formula; symmetry; functional; total-energy difference E − E_R-3 [meV atom⁻¹]
trigonal S; P3221; r2SCAN+D3(BJ); -18.84